DFT results

Task: estimate the DFT-r2SCAN result for the (001) surface of KY2Bi20Cu12O24Se10 [Pmm2] (remark: on the first side of (001), C next to Cu, O to Bi and Cu).
Answer: barrier to splitting gaseous CO2 in r2SCAN 1.64 eV, energy of CO2's fragments side by side in r2SCAN 1.34 eV and transition-state energy for splitting CO2 in r2SCAN 1.64 eV

Q: What does DFT-r2SCAN give for a (113) slab of tetragonal MgCr$_2$Pt$_9$ [P4/mmm, #123] (remark: on (113), C next to Pt, O to Cr)?
A: The barrier to splitting gaseous CO2 in r2SCAN is 0.42 eV, the barrier to splitting adsorbed CO2 in r2SCAN is 1.19 eV, the transition-state energy for splitting CO2 in r2SCAN is 0.42 eV and the energy of CO2's fragments side by side in r2SCAN is -0.41 eV.